Within ωB97X-D3(BJ), the gas-phase reactant complex of Nb(N(CH₃)₂)5 + N₂H₄ -> Nb(N(CH₃)₂)4(NH₂NH) + HN(CH₃)₂ (protolysis) (spin-zero state) is found to have a r(H–N) for the bond made in the reaction of 2.39 Å and a Mayer bond order of the new H–N bond made by the reaction of 0.00. Within ωB97X-D3(BJ), the transition state of the gas-phase protolysis Sc(Me-amd)3 + CH3OH → Sc(Me-amd)2(CH3O) + HMe-amd (singlet path; HMe-amd: N,N'-dimethylacetamidine, Me-amd: N,N'-dimethylacetamidinate) is found to have an interatomic distance R(H-N) of the incipient bond of 1.47 Å and a H–N Mayer bond order (forming bond) of 0.23. the gas-phase protolysis Ni(Me-amd)2 + HCOOH → Ni(Me-amd)(HCOO) + HMe-amd (HMe-amd: N,N'-dimethylacetamidine, Me-amd: N,N'-dimethylacetamidinate) was studied in ωB97X-D3(BJ), where its distance between the newly bonded H and N atoms in the second product equals 1.00 Å and its Mayer bond order (MBO) of the newly formed H–N bond in the second product equals 0.97. the reactant complex of the gas-phase protolysis Nb(N(CH3)2)5 + H2O2 → Nb(N(CH3)2)4(OOH) + HN(CH3)2 (singlet) was studied in ωB97X-D3(BJ), where its r(H–N) for the bond made in the reaction equals 1.74 Å and its Mayer bond order of the new H–N bond made by the reaction equals 0.09. the transition state of the gas-phase protolysis Mo((CH3)3CN)2(N(CH3)2)2 + CH3OH → Mo((CH3)3CN)2(N(CH3)2)(CH3O) + HN(CH3)2 (singlet-state reaction) was studied in ωB97X-D3(BJ), where its interatomic distance R(H-N) of the incipient bond equals 1.36 Å and its H–N Mayer bond order (forming bond) equals 0.34.